r2SCAN+rVV10 gives monoclinic CoC2N2S2 (C2/m) (pressurized to 1 GPa) a magnetic moment of 0.43 μB per atom.